DFT results

When SrPd2Ga (P63/mmc) is calculated with DFT-PBEsol, the lowest zone-centre optic mode frequency (negative when imaginary) is 39.63 cm⁻¹. When LuCu2Si2 (I4/mmm, #139) is calculated with SevenNet-l3i5 (machine-learned potential), the volume is 15.3 A^3/atom. We ran DFT-PBEsol on the (11-20) surface of HfTaGaC (P-3m1) (7.9 Å film) and found that its near-Fermi-level density of states (DOS, window half-width ≈ 0.2 eV) is 0.589 states/eV per atom. When LiNa2F4 (Fd-3m, #227) is calculated with AM05, the near-Fermi-level density of states (DOS, window half-width ≈ 0.4 eV) is 1.938 states/eV per atom. We ran r2SCAN+D3(BJ) on a 2D sheet of Zr2TaS6 (C2/m, #12) (1 monolayer) and found that its cleavage energy is 0.38 J/m^2. When the Co3Ni2Ag (11-20) surface (P-6m2, #187) (5.1 Å thick) is calculated with DFT-r2SCAN, the E_vac − EF is 4.43 eV. When K2Mg2AsBi (P4mm, #99) is calculated with DFT-HSE06, the volume is 30.3 A^3/atom. When Cu-site Ag (site 1 of 2) in SrCu3 (R-3m, #166) (Ag doping level: 16.7%) is calculated with r2SCAN+rVV10, the near-Fermi-level density of states (DOS, window half-width ≈ 0.4 eV) is 0.370 states/eV per atom. We ran PET-OMat-S (machine-learned potential) on a neutral Ca vacancy in Ca3La5Se8 (R-3m) (32-atom cell, from the pure elements) and found that its defect formation enthalpy ΔHf is 1.69 eV. When the (11-20) surface of WCoNi2Si5 (P3m1) (5.6 Å film) is calculated with DFT-r2SCAN, the E_vac − EF is 4.81 eV. When Pu2O2ICl (P4mm) is calculated with DFT-HSE06, the magnetic moment is 1.67 μB per atom. We ran DFT (LDA) on a 2D sheet of Pt3NiO8 (R-3m, #166) (1 monolayer) and found that its E_vac − E_CBM is 6.64 eV. We ran DFT-PBEsol on the Ni3Sn2 (10-11) surface (R-3m, #166) (13.2 Å thick) and found that its specific surface energy is 1.29 J/m^2. We ran N12-SX on a 2D sheet of TeO3 (C2/m, #12) (1 monolayer) and found that its calculated Eg (direct) is 4.876 eV and its reciprocal of the direction-averaged inverse hole effective mass is 4.771 mₑ. When the neutral Te self-interstitial in Ba2GeTe5 (Cm, #8) (32-atom supercell, referenced to the pure elements) is calculated with DFT-r2SCAN (remark: doubtful: it includes the strain energy of another functional's geometry), the defect formation enthalpy ΔHf is 0.73 eV. When Br substituting for Se (site 4 of 4) in KLaGeSe4 (P21) (1 in 16) is calculated with DFT-PBEsol, the energy of substitution is 0.18 eV. We ran HLE17 on the SnGe2Se2Te (110) surface (Cmc2_1, #36) (17.1 Å thick) and found that its E_vac − E_CBM is 4.32 eV. We ran vdW-DF-C09 on the Ag4Cu (101) surface (I4/m, #87) (10.0 Å thick) (remark: doubtful) and found that its near-Fermi-level density of states (DOS, window half-width ≈ 0.2 eV) is 0.319 states/eV per atom. When HfCo2Ga (P63/mmc) is calculated with BEEF-vdW (remark: doubtful: the cells may be in different spin or electronic states, so their differences needn't come from the stated change), the near-Fermi-level density of states (DOS, window half-width ≈ 0.4 eV) is 1.183 states/eV per atom. When the (110) surface of Ba2MgAu (P4/mmm) (5.7 Å film) is calculated with DFT-r2SCAN, the specific surface energy is 0.39 J/m^2. When a (001)-oriented slab of MoPt6Ni5 (thickness ≈ 11 Å, indexed as {110} in the underlying tetragonal cell, Fe substituted for the outermost Ni) is calculated with DFT-PBEsol, the near-Fermi-level density of states (DOS, window half-width ≈ 0.2 eV) is 1.077 states/eV per atom, the spin polarisation in the vicinity of the Fermi level is -42.30 % and the largest local magnetic moment (spin contribution) is 3.103 Bohr magnetons. When Fe4Pt5 (I4/mmm) is calculated with MEAM (force field), the bulk modulus B is 232 GPa. When Sn4S3Se4Te (Pm, #6) is calculated with PBEsol0, the calculated maximum gap around the Fermi energy is 0.845 eV and the calculated E_gap (HOMO-LUMO) is 0.845 eV. We ran DFT-HSE06 on the HfSi2C3 (100) surface (Imm2, #44) (4.8 Å thick) and found that its ionization potential is 4.60 eV. When the (100) surface of Hf5NbIn2 (I4/mmm) (6.5 Å film) is calculated with DFT-PBEsol, the E_vac − EF is 4.09 eV. We ran PET-OMat-S (machine-learned potential) on Si-site Ga in SrPdAuSi2 (I-4m2, #119) (on 1 of 10 sublattice sites) and found that its energy of substitution is -0.04 eV. We ran DFT-r2SCAN on LaY4Se5 (R-3m, #166) and found that its near-Fermi-level density of states (DOS, window half-width ≈ 0.4 eV) is 0.493 states/eV per atom. We ran DFT-r2SCAN on the neutral B interstitial in Z-phase NbCrN (24-atom supercell) and found that its largest displacement of a host atom is 0.331 Å. We ran DFT-PBEsol on Fe2Pd3Pt3 (Fmmm, #69) (remark: not the ground state) and found that its magnetic moment is 1.07 μB per atom. When SrIrZnSn (R3m, #160) is calculated with DFT-HSE06, the near-Fermi-level density of states (DOS, window half-width ≈ 0.2 eV) is 0.228 states/eV per atom and the Fermi-surface average of vF is 7.710 10⁵ m/s. We ran DFT-r2SCAN on the neutral H interstitial in Ni3Cu2Al (P-3, #147) (36-atom supercell) and found that its near-Fermi-level density of states (DOS, window half-width ≈ 0.4 eV) is 0.732 states/eV per atom. When Ga substituting for Pb in zero-dimensional perovskite Cs4PbBr6 (R-3c) (1 in 4) is calculated with DFT-HSE06, the lattice parameter a is 13.91 Å, the c-axis length is 17.43 Å, the average bond length at the dopant site (6 nearest neighbors) is 2.820 Å and the relative change in volume per atom is -1.194 %.